When SiC (phase not stated) is measured, the thermal conductivity is 4.9 W/(cm K) (substrate). With r²SCAN, we obtain for 8H-silicon carbide [P6_3mc, no. 186] (300 K) a lattice thermal conductivity of 350 W/(m K), an isotopically pure lattice thermal conductivity of 400 W/(m K), a lattice thermal conductivity in 100 nm grains of 86 W/(m K), a lattice thermal diffusivity of 170 mm²/s, an isochoric heat capacity of 2.14 MJ/(m³ K) and a heat capacity weighted anharmonic linewidth percent of frequency of 0.13. Calculations on fluorite-type radium fluoride (300 K) with r²SCAN yield a lattice thermal conductivity of 8.6 W/(m K), an isotopically pure lattice thermal conductivity of 8.6 W/(m K), a lattice thermal conductivity in 100 nm grains of 4.9 W/(m K), a lattice thermal diffusivity of 4.8 mm²/s, an isochoric heat capacity of 1.79 MJ/(m³ K) and a heat capacity weighted anharmonic linewidth percent of frequency of 2.4. With r2SCAN+U, we obtain for FeIn2TeO8 [Cmmm] (at 300 K) a lattice thermal conductivity (a) of 14 W/(m K), a lattice thermal conductivity (b) of 8.4 W/(m K) and a lattice thermal conductivity (c) of 12 W/(m K). Calculations on AuRhO2 [P6_3/mmc, no. 194] (600 K) with r²SCAN yield a lattice thermal conductivity (a) of 32 W/(m K), a lattice thermal conductivity (b) of 32 W/(m K) and a lattice thermal conductivity (c) of 24 W/(m K).